First-principles data

Within GLLB-SC, zinc-blende Si0.5Sn0.5 (+1.5% isotropic strain within the (111) plane) is found to have a mh* (harmonic average over directions) of 0.100 m_e. HfAg3NaS4 (space group Imm2, No. 44) was studied in r2SCAN, where its me* equals 0.39 m_e. SnGd4PTe2 (space group Imma, No. 74) (ordering with C2/m symmetry, 46% of pairs unlike) was studied in HSE06 (remark: doubtful: it includes the strain energy of another functional's geometry), where its total energy minus that of the P2/m configuration in which 46% of pairs are unlike equals 0.319 meV per atom. ZnSbP (space group P3m1, No. 156) was studied in RPA@r²SCAN, where its E_f equals 0.11 eV/atom. Within HSE06, AuRb4I2Cl (space group P-1, No. 2) is found to have an energy relative to the ordered P2/m structure of 4.731 meV per atom. Cd7STe6 (space group R3m, No. 160) was studied in r2SCAN, where its mh* (harmonic average over directions) equals 0.225 m_e. C2H3AuClN (space group P21/m, No. 11) was studied in r²SCAN+D3(BJ), where its d_min(Cl–first shell) equals 2.282 Å and its longest Cl bond length in the first coordination shell equals 2.282 Å. Cd2SnPb3Te6 (space group P-3m1, No. 164) was studied in MACE-MPA-0 (machine-learned potential), where its V/N equals 32.6 Å^3/atom. Within r2SCAN, Nb4W (space group C2/m, No. 12) is found to have a V/N of 17.5 Å^3/atom. Within PET-MAD-S 1.6 (machine-learned potential), PtV2Nb2 (space group Pm, No. 6) (ordering with Pm symmetry, 55% of pairs unlike) is found to have a polycrystalline shear wave velocity of 2.321 km s⁻¹ and a Debye temperature from elastic constants of 311.2 K. ZrSPo (space group Pnma, No. 62) (uniaxial strain ∥ [100]: +2%) was studied in PET-MAD-S 1.6+D3(BJ) (machine-learned potential), where its V/N equals 28.4 Å^3/atom. ZnPt6Nb (space group Amm2, No. 38) was studied in PBEsol, where its density of electronic states g(E) within roughly 0.4 eV on either side of the Fermi level equals 0.468 states/eV per atom and its energy relative to the ordered P4/mmm structure equals 5.069 meV per atom. Within PBEsol, PtRu3 (space group Imm2, No. 44) is found to have a V/N of 13.7 Å^3/atom. Within HSE06, RuLa2LiO6 (space group C2/m, No. 12) is found to have a computed energy gap of 2.20 eV. Ru2NpSi2 (space group I4/mmm, No. 139) was studied in HSE06, where its net magnetization equals 0.78 Bohr magnetons per atom. AgCo2Zr2 (space group Immm, No. 71) was studied in PET-OMat-S (machine-learned potential), where its min. optical phonon freq. at Γ (imag. as negative) equals 109.0 1/cm. Bi3AgPt4Sr2 (space group P-4m2, No. 115) was studied in LDA, where its density of electronic states g(E) within roughly 0.2 eV on either side of the Fermi level equals 0.473 states/eV per atom. BiGaCo2Nb2 (space group I-42d, No. 122) was studied in HSE12s, where its min. optical phonon freq. at Γ (imag. as negative) equals 84.57 1/cm. Within PBEsol, Sr2CaRuO6 (space group I4/m) is found to have a computed energy gap of 0.00 eV. WKCs2BrCl5 (space group I4mm, No. 107) was studied in SevenNet-l3i5 (machine-learned potential) (remark: without LO-TO splitting), where its top zone-centre optical mode equals 290 1/cm. Within PBEsol, SnNb3C (space group Cmcm, No. 63) is found to have an E_f of -0.45 eV/atom. HfTi2S4Se2 (space group P-3m1) (on the lattice of HfZr2S4Se2) was studied in r²SCAN+D3(BJ), where its mean NN distance equals 2.527 Å and its ⟨dNN⟩ (Ti site, 6-fold coordination) equals 2.539 Å. Cs2Ca2H2Cl3F (space group Cmcm) was studied in LDA (remark: doubtful: it includes the strain energy of another functional's geometry), where its E_f equals -2.01 eV/atom. SnBa2GeO6 (space group P4/mmm, No. 123) (+2.4% equibiaxial strain in (001), other strain components zero) was studied in rSCAN, where its computed energy gap equals 0.15 eV.